First-principles data

When a C atom (in a molecule with no bond to the surface; bonded to 2 C and S) of intact adsorbed PhSH on SiO$_2$ (amorphous, 4.1 surface OH per nm²) (θ = 0.69 nm⁻²) is calculated with PBEsol ΔSCF on r2SCAN+rVV10 geometries (remark: not checked against measurements; one small patch, and a learned potential made the glass; the surface is metastable, as it has a lower form), the core-level C 1s binding-energy shift (relative to C bonded to 2 C and S in gaseous PhSH) is -0.61 eV. When a vacuum-separated HfO$_2$ (011) slab containing 8 cation planes and constructed from the non-centrosymmetric orthorhombic structure (space group Pca2_1) (spontaneous polarization along c, (1×2) supercell, 1 O²⁻/74 Å² shifted from the − face to the + face) is calculated with one-shot HSE06 on r2SCAN+rVV10 orbitals and geometries (remark: this method missed its lab check; the k-mesh can miss a band edge), the ionization energy (IE) from the bulk VBM at the face with positive polarization charge is 7.18 eV and the ionization energy from the bulk VBM at the negative polar surface is 7.41 eV. When loss of one H atom from adsorbed COOH to the surface, forming CO$_2$* and H*, on Si-terminated NbSi$_2$(10$\bar{1}$2) is calculated with rev-vdW-DF2, the length of the breaking O-H bond in the transition state is 1.46 Å, the abs(ν$_{imag}$) at the TS, rigid slab is 1133 cm⁻¹, the net atomic Bader charges summed over the adsorbate in the transition state is -1.38 e and the ΔE$_{ZPE}$‡ for the forward reaction is -0.20 eV. When a short-circuited NiSi$_2$(110)/wurtzite AlN(0001)/NiSi$_2$(110) capacitor (8 cation planes thick, fluorite-type NiSi2 strained to fit the film, abrupt single-domain model, planes counted from the interface that the polarization points away from) is calculated with r2SCAN+rVV10 (remark: not checked against measurements; an electrode reconstructed), the electronic density of states D(E$_F$) in cation layer 1 is 0.0055 per eV per cation, the electronic density of states D(E$_F$) in cation layer 2 is 0.00059 per eV per cation, the electronic density of states D(E$_F$) in cation layer 3 is 5.6e-05 per eV per cation, the electronic density of states D(E$_F$) in cation layer 4 is 8.8e-06 per eV per cation, the electronic density of states D(E$_F$) in cation layer 5 is 3.7e-05 per eV per cation and the electronic density of states D(E$_F$) in cation layer 6 is 0.00030 per eV per cation. When the reaction of water with Si(OH)$_3$–CH$_2$SiH$_3$ (model compound for SiC or SiCO) that cleaves the Si–C linkage in aqueous solution (3 further explicit waters, in pure water, an alternative to the lowest path found, dissociative path) is calculated with DLPNO-CCSD(T)/CBS//B3LYP-D4 plus ωB97M-V/SMD solvation (remark: this method missed its lab check), the free energy of activation ΔG$_{act}$ (25 °C, max. rise from reactants or any prior minimum) is 212.5 kJ mol⁻¹. When Al-substituted rutile TiO$_2$ (16-f.u. supercell, 2 Al_Ti, 1 oxygen vacancy) (most stable configuration found, (001)-oriented film, +2% in-plane biaxial strain, Cm symmetry, axes of the ideal rutile cell, a ≤ b) is calculated with r2SCAN+rVV10 (remark: this method missed its lab check; the rutile cell can't hold a distortion that may lower it; the cell is polar, so this may be a frozen ferroelectric's response; r2SCAN+rVV10 missed a lab check of how strain shifts anatase's soft mode; undoped rutile TiO2 comes out much too soft), the a-axis soft-mode frequency is 50 cm⁻¹, the soft-mode frequency along the b axis is 50 cm⁻¹, the ω$_{soft}$ (E ∥ c) is 50 cm⁻¹, the proportion of the ionic dielectric response along a arising from the soft phonon is 0.22, the relative contribution of the soft mode to the lattice dielectric constant along b is 0.22 and the fraction of the c-axis ionic permittivity due to the soft mode is 0.83. When Nb substituting for Mo in free-standing monolayer 2H-MoSe$_2$ is calculated with dielectric-dependent range-separated hybrid r2SCAN (remark: depends on the cell's size; a charge is only barely stable; such values missed their lab check), the charge-state transition level (0/+) referenced to the VBM is 0.07 eV, the charge-state transition level (0/+) under the CBM is 2.37 eV and the ε(+1/0) − E$_{vac}$ is -5.92 eV. When near-interface V_N, SiO$_2$ on the polar faces of GaN (5.9 Å into the GaN from interface 2 (N-face (000$\bar{1}$) GaN against SiO$_2$), site bonded to 4 Ga) is calculated with hybrid DFT (HSE06) (remark: one site in one model; this method missed its lab check), the Fermi contact coupling of 69Ga at the atom carrying the most spin, charge state +2 is 69.7 MHz. When the reaction ZnF* → Zn* + F* on W(110) is calculated with r2SCAN+rVV10//rev-vdW-DF2 (remark: this method puts whole depositions too far uphill), the energy of reaction with all species adsorbed separately is -0.28 eV. We ran r2SCAN+rVV10//rev-vdW-DF2 on Al(CH$_3$)$_2$ on the Al-terminated CuAl$_2$(001) slab (θ phase, initial N adatom density 10.9 per nm²) (slab area 1.46 × 10⁻¹⁴ cm² per cell) (remark: the same calculation in rev-vdW-DF2 missed its lab check on clean surfaces; the surface itself rearranges; may include a further rebuilding of the surface) and found that its formation energy, ΔE$_{form}$, using solid Al, CH$_4$ gas and H$_2$ gas as references is 0.21 eV and its weakening of adsorption relative to the clean surface (positive if weaker) is -0.54 eV. We ran DFT (r2SCAN) on the 10 O atoms (those within 4 Å of the defect) at interstitial H (charge -1; as H on metal; nearest metals Zn at 1.6 Å, In at 1.8 Å, In at 3.4 Å, In at 3.4 Å and Zn at 3.4 Å) in amorphous InGaZnO4 (cooled at 3 K/ps) (remark: not checked against measurements; a learned potential made the glass; usually not the lowest form at this charge; includes a lasting rearrangement of the glass; without the cell's charged background, about 0.2 eV higher per unit of positive charge) and found that its mean O 1s ΔBE (initial state, same atoms, defective minus defect-free) is -0.10 eV. When 4-atom Pt nucleus on a Cu(100) substrate (prior to any reaction with the substrate) is calculated with r2SCAN+rVV10 (remark: this method missed its lab check; a larger cell may hold a lower, longer shape), the energy of the heaped or upright form less the flat-lying form is 1.61 eV. When Al-terminated CsCl-type NiAl(100) roughened by 0.5 monolayer of its own atoms on random lattice sites (arithmetic mean, n = 2 samples, simulation cell 131 Å² in area) is calculated with r2SCAN + Boltzmann transport (remark: this method missed its lab check on pure metals), the non-specularity 1 − p of electron scattering (0 if specular) is 0.850 and the Δρ·d per surface, thick-film limit is 9.67 μΩ cm nm. We ran PBEsol on rescaled r2SCAN geometries on a free-standing 0.49 nm diameter [111] nanowire of columbium (Nb) in Im$\bar{3}$m (longitudinal transport at 300 K, 3 atoms per period) (remark: not checked against measurements; functionals differ widely on its moments) and found that its G$_{ball}$ is 4.48 G₀, its Sharvin conductance per unit cross section G$_{Sh}$/A is 1.86 ×10¹⁵ S/m², its specific ballistic conductance (G/A) divided by its bulk value is 0.968 and its σ/σ$_{bulk}$ in the constant relaxation time approximation with τ = τ$_{bulk}$ is 0.774. When an F atom (bonded to Hf; one of 2 alike) of intact adsorbed HfF4 on Ru(0001)-(2×2) with 0.25 ML of O in hcp sites (θ = 0.99 nm⁻²) is calculated with r2SCAN+rVV10, the bonded F–Hf distance is 1.90 Å and the height along the surface normal, measured from the adsorbate-free slab's topmost heavy atom is 2.1 Å. We ran DFT (r2SCAN) on an O atom (bonded to 3 Ga; 2.98 Å from the defect) at interstitial H (charge -1; as H on metal; nearest metals Ga at 1.6 Å, Ga at 2.8 Å, Ga at 2.9 Å, Ga at 3.0 Å and Ga at 3.2 Å) in amorphous Ga2O3 (remark: not checked against measurements; a learned potential made the glass; usually not the lowest form at this charge; without the cell's charged background, about 0.2 eV higher per unit of positive charge; with the core hole its sign may differ) and found that its initial-state oxygen 1s core-electron binding energy minus its mean value in the film without defects is -0.01 eV and its initial-state contribution to the O 1s binding energy shift, referenced to the same atom with no defect present is -0.13 eV. We ran HSE06 + Boltzmann transport with a constant relaxation time on Li2CuAs in P63/mmc (r2SCAN structure) (remark: the same calculation in r2SCAN missed its lab check on Hall coefficients for a constant mean free path; so anisotropic that a polycrystal's value can lie far from the mean) and found that its ordinary low-field Hall coefficient R$_H$ for B ∥ a at 295 K (negative for electrons) is -134 ×10⁻¹⁰ m³/C, its R$_H$ (ordinary, B → 0, B ∥ c, T = 295 K, negative if electron-like) is -8.71 ×10⁻¹⁰ m³/C and its low-field ordinary Hall constant at 295 K, averaged over field directions (positive if hole-like) is -92.0 ×10⁻¹⁰ m³/C. We ran ωB97M-V//PBE0-D3(BJ) on gaseous B(NMe2) and found that its multiplicity of the most stable spin state is 1. We ran transition-state theory on r2SCAN-D4//PBE0-D3(BJ) on the gas-phase reaction Sn(OEt)4 + HF → SnF(OEt)3 + EtOH (remark: not checked against measurements; the saddle lies below the separated products; the reactants first form a complex; the barrier from the reactants' complex may be much higher; at the collision or kT/h limit) and found that its log10(k$_{obs}$/s⁻¹) under pseudo-first-order conditions, 100 Pa co-reactant, 200 °C is 6.9. We ran PBEsol ΔSCF on r2SCAN+rVV10 geometries on an N atom (bonded to 3 C, and to Al of the surface) of intact adsorbed NMe3 on Al$_2$O$_3$ (amorphous, 7.2 surface OH per nm²) (θ = 0.90 nm⁻²) (remark: not checked against measurements; one small patch, and a learned potential made the glass; the surface is metastable, as it has a lower form) and found that its core-level N 1s binding-energy shift (relative to N bonded to 3 C in gaseous NMe3) is 0.93 eV. We ran PBE0-D3(BJ)//ωB97X-D3(BJ) on the ligand-exchange pathway from WOCl$_4$ + SiH(CH$_3$)$_3$ to WH(O)Cl$_3$ + SiCl(CH$_3$)$_3$ in the gas phase (remark: not checked against measurements) and found that its enthalpy of reaction at 298 K is -36.8 kJ mol⁻¹. When an ordered monolayer of the alkyne C10H18 (R-C≡CH → RCC* + ½ H2, R = octyl) on bare Mo(110) is calculated with optB88-vdW on rev-vdW-DF2 geometries (remark: not checked against measurements; a small difference, which magnifies errors), the differential reaction energy per molecule from 3.58 to 4.09 molecules/nm² (negative = favorable) is -3.6 eV and the differential reaction energy per molecule from 4.09 to 4.77 molecules/nm² (negative = favorable) is -3.9 eV. When the P-4m2 phase of Si$_3$Ge with indium substituted for 2.08% of its silicon atoms (7.5×10²⁰ dopants per cm³) (ordered alloy, periodic array of neutral dopants, site beside 2 Si and 2 Ge, at the undoped r2SCAN lattice, site symmetry mm2, no spin-orbit coupling) is calculated with TASK on r2SCAN geometries (remark: not checked against measurements; another form is close in energy, and other methods may prefer it), the band velocity renormalization v/v$_{undoped}$ at the Fermi surface (corrected for Brillouin-zone folding) is 0.95, the Fermi-surface spectral weight of the unfolded band is 76 %, the indium admixture in the band at the Fermi energy is 7.9 % and the percentage contribution of the replaced atom to the undoped band at the Fermi level is 1.4 %. When the 180-degree domain wall lying in (010) in ferroelectric Pca21 ZrO$_2$ (with the tetragonal pattern kept and the polar layers shifted by half a cell) is calculated with DFT (r2SCAN) (remark: not checked against measurements), the wall energy is 256.5 mJ/m², the E$_m$ of the whole wall for one step, with O retained in its cation tetrahedron is 51.0 mJ/m² and the polarization change across the domain wall, O staying in its cation tetrahedron is 103.1 μC/cm2.